Simulation summary

BiFeO4 [I41/a] by r2SCAN+U (remark: has imaginary modes) => softest phonon mode frequency (negative if unstable) -52 cm-1
Dion–Jacobson phase CsSr$_{2}$Nb$_{3}$O$_{10}$ by r²SCAN (remark: has imaginary modes) => softest phonon mode frequency (negative if unstable) -172 cm-1, maximum phonon frequency 944 cm-1
Ba$_{2}$CuSi$_{2}$O$_{7}$ [C2/c] by r²SCAN (remark: has imaginary modes) => softest phonon mode frequency (negative if unstable) -40 cm-1, maximum phonon frequency 1042 cm-1, highest zone-center longitudinal optical phonon frequency 1042 cm-1
SrPr$_{2}$Sc$_{2}$O$_{7}$ [I4/mmm] by r²SCAN (remark: has imaginary modes) => softest phonon mode frequency (negative if unstable) -166 cm-1, maximum phonon frequency 790 cm-1, highest zone-center longitudinal optical phonon frequency 734 cm-1
silver hydrogen phosphate [P3$_{1}$12] by r²SCAN (remark: has imaginary modes) => softest phonon mode frequency (negative if unstable) -646 cm-1, maximum phonon frequency 1377 cm-1, highest zone-center longitudinal optical phonon frequency 1377 cm-1
BaMnSb$_{2}$ [I4/mmm] by r2SCAN+rVV10 (remark: has imaginary modes) => softest phonon mode frequency (negative if unstable) -132 cm-1
Ba$_{7}$Bi$_{4}$O [C2/m] by r2SCAN+rVV10 (remark: has imaginary modes) => softest phonon mode frequency (negative if unstable) -119 cm-1, maximum phonon frequency 428 cm-1, highest zone-center longitudinal optical phonon frequency 428 cm-1
lead manganese tungstate [Fm-3m] by r2SCAN+U (remark: has imaginary modes) => softest phonon mode frequency (negative if unstable) -169 cm-1, maximum phonon frequency 844 cm-1
RbMnBr3 [P63/mmc] by r2SCAN+U+rVV10 (remark: has imaginary modes) => softest phonon mode frequency (negative if unstable) -13 cm-1, maximum phonon frequency 230 cm-1
CaMn$_{2}$O$_{4}$ [Cmcm] by r2SCAN+U (remark: has imaginary modes) => softest phonon mode frequency (negative if unstable) -352 cm-1
magnesium aluminum hydride [P-3m1] by r2SCAN+rVV10 (remark: has imaginary modes) => softest phonon mode frequency (negative if unstable) -74 cm-1, maximum phonon frequency 2127 cm-1
TeSe$_{2}$ [P-3m1] by r2SCAN+rVV10 (remark: has imaginary modes) => softest phonon mode frequency (negative if unstable) -37 cm-1
potassium hexafluoroaurate [R-3m] by r²SCAN (remark: has imaginary modes) => softest phonon mode frequency (negative if unstable) -49 cm-1, maximum phonon frequency 663 cm-1, highest zone-center longitudinal optical phonon frequency 661 cm-1
SrCuRuO5 [C2/c] by r²SCAN (remark: has imaginary modes) => softest phonon mode frequency (negative if unstable) -51 cm-1
T-yttrium tantalate by r²SCAN (remark: has imaginary modes) => softest phonon mode frequency (negative if unstable) -23 cm-1, maximum phonon frequency 837 cm-1
ScAlSe3 [Ama2] by r2SCAN+rVV10 (remark: has imaginary modes) => softest phonon mode frequency (negative if unstable) -12 cm-1, maximum phonon frequency 434 cm-1, highest zone-center longitudinal optical phonon frequency 434 cm-1
KDP [P-1] by r²SCAN (remark: has imaginary modes) => softest phonon mode frequency (negative if unstable) -518 cm-1, maximum phonon frequency 3019 cm-1, highest zone-center longitudinal optical phonon frequency 3019 cm-1
STO [Imma] by r²SCAN (remark: has imaginary modes) => softest phonon mode frequency (negative if unstable) -89 cm-1, maximum phonon frequency 837 cm-1
Cr$_{3}$TaS$_{8}$ [R-3m] by r²SCAN (remark: has imaginary modes) => softest phonon mode frequency (negative if unstable) -21 cm-1, maximum phonon frequency 385 cm-1
copper(I) oxide [P2$_{1}$/m] by r²SCAN (remark: has imaginary modes) => softest phonon mode frequency (negative if unstable) -40 cm-1
Ba$_{4}$BiSbO$_{8}$ [Cmmm] by r²SCAN (remark: has imaginary modes) => softest phonon mode frequency (negative if unstable) -84 cm-1, maximum phonon frequency 696 cm-1
MgGa$_{2}$Te$_{4}$ [I422] by r2SCAN+rVV10 (remark: has imaginary modes) => softest phonon mode frequency (negative if unstable) -116 cm-1
GaGeF$_{5}$ [Immm] by r²SCAN (remark: has imaginary modes) => softest phonon mode frequency (negative if unstable) -168 cm-1, maximum phonon frequency 616 cm-1, highest zone-center longitudinal optical phonon frequency 616 cm-1
Bi$_{3}$AsS$_{3}$ [P2$_{1}$/m] by r2SCAN+rVV10 (remark: has imaginary modes) => softest phonon mode frequency (negative if unstable) -46 cm-1, maximum phonon frequency 310 cm-1
Cs$_{3}$HSe$_{2}$O$_{8}$ [C2/m] by r²SCAN (remark: has imaginary modes) => softest phonon mode frequency (negative if unstable) -616 cm-1, maximum phonon frequency 1556 cm-1, highest zone-center longitudinal optical phonon frequency 1556 cm-1
BaSr2SnO5 [Immm] by r²SCAN (remark: has imaginary modes) => softest phonon mode frequency (negative if unstable) -70 cm-1, maximum phonon frequency 770 cm-1, highest zone-center longitudinal optical phonon frequency 770 cm-1
Ag5BiSe4 [Immm] by r²SCAN (remark: has imaginary modes) => softest phonon mode frequency (negative if unstable) -113 cm-1
Sr$_{2}$ScIrO$_{6}$ [C2/m] by r²SCAN (remark: has imaginary modes) => softest phonon mode frequency (negative if unstable) -42 cm-1
Mg3MnN3 [Cmcm] by r²SCAN (remark: has imaginary modes) => softest phonon mode frequency (negative if unstable) -46 cm-1, maximum phonon frequency 880 cm-1, highest zone-center longitudinal optical phonon frequency 868 cm-1
YPt$_{2}$Ge$_{2}$ [P4/nmm] by r²SCAN (remark: has imaginary modes) => softest phonon mode frequency (negative if unstable) -41 cm-1, maximum phonon frequency 259 cm-1
AgSnSbS$_{4}$ [Imma] by r²SCAN (remark: has imaginary modes) => softest phonon mode frequency (negative if unstable) -66 cm-1
BaLaRhO$_{4}$ [I4mm] by r²SCAN (remark: has imaginary modes) => softest phonon mode frequency (negative if unstable) -15 cm-1